Calculated properties

r²SCAN+rVV10 predicts that BiCa₂NSr (space group P4/mmm, tetragonal) has an average on-site IFC (Sr) of 96 N/m, an average on-site IFC (Ca) of 76 N/m, an average on-site IFC (Bi) of 66 N/m and an average on-site IFC (N) of 104 N/m.
r²SCAN gives omeiite (As₂Os) an average on-site IFC (Os) of 315 N/m and an average on-site IFC (As) of 233 N/m.
r²SCAN gives I₂MgO₆ (space group P2₁, monoclinic) (T = 300 K) a phonon frequency at which cumulative κ_lat reaches 50% of the total of 43 cm-1 and a phonon frequency at which cumulative κ_lat reaches 90% of the total of 112 cm-1.
r²SCAN predicts that MoW (space group Fd-3m, cubic) has a root-mean-square displacement of W along one axis at 0 K of 0.025 Å and a root-mean-square displacement of Mo along one axis at 0 K of 0.030 Å.
When AgAsHgS3 (Cc) is measured, the density is 6.11 g/cm³ (laffittite). r²SCAN predicts that AgAsHgS₃ (space group Cc, monoclinic) has an E_hull of 4 meV/atom, a cohesive energy (E_coh) of 2.70 eV/atom, a theoretical density of 5.85 g/cm³ and an energy of formation including the spin-orbit interaction of -0.196 eV/atom.
r²SCAN gives CCaCsFO₃ (space group P-62m, hexagonal) a formation energy per atom of -2.6 eV/atom.
r²SCAN gives HfSnO4 (space group I41md) a root-mean-square displacement of Hf along one axis at 0 K of 0.028 Å, a root-mean-square displacement of Sn along one axis at 0 K of 0.029 Å and a root-mean-square displacement of O along one axis at 0 K of 0.054 Å.
r²SCAN gives Ag₃O₄V (space group C2/c, monoclinic) an electronic part of the relative permittivity (ε_el) of 5.70, a lattice contribution to the permittivity ε_latt of 4.72, an optical index n of 2.39, a refractive index anisotropy (Δn) of 0.141, a R (below E_g) of 0.168 and an electronic polarizability α_e of 16.9 Å³ per formula unit.